When BaLu2O4 (Pnma) is calculated with DFT (r2SCAN), the phononic thermal conductivity κ_ph parallel to the crystallographic a axis at room temperature from the BTE at the r2SCAN level is 5.31 W/(m K), the κ_lat,b (300 K, BTE, r2SCAN) is 10.93 W/(m K), the c-axis phonon thermal conductivity κ_ph at room temperature (Boltzmann transport equation, r²SCAN meta-GGA) is 4.68 W/(m K), the MFP below which phonons contribute 50% of κ_lat at room temperature (r²SCAN, BTE) is 40.7 nm, the average lattice thermal conductivity κ_L at room temperature without isotope scattering (Boltzmann transport equation, r2SCAN) is 7.00 W/(m K) and the τ_4ph⁻¹/τ_tot⁻¹ for heat-carrying modes (r2SCAN-BTE, T = 300 K) is 5.0 %. We ran DFT (r2SCAN) on the (30-32) surface of Co3Be4B2 (P-62m) (no spin) and found that its γ_surf is 2.33 J/m2. We ran r2SCAN+rVV10 on WMoTe2S2 (Pmc21) and found that its cell volume per atom is 21.4 A^3/atom. When trigonal TiSnO3 (P-31c) is calculated with r2SCAN, without spin-orbit coupling, at 300 K, the DOS effective mass of electrons m_de is 7.09 m0 and the hole DOS mass is 0.49 m0. We ran DFT (r2SCAN) on orthorhombic ordered Ta0.5Nb0.5O2 (Cmmm) and found that its K_0 is 261 GPa. We ran DFT (r2SCAN) on the (310) surface of K2ZnSn (Cmcm) (remark: perhaps lowered by a distortion) and found that its γ_surf is 0.37 J/m2. We ran r2SCAN+U on tetragonal ZnMnO2 (I-42d) and found that its theoretical min. direct gap is 1.17 eV. When hexagonal Mg2TiVWN5 (P6_3mc) is calculated with DFT (r2SCAN), the K_0 is 249 GPa.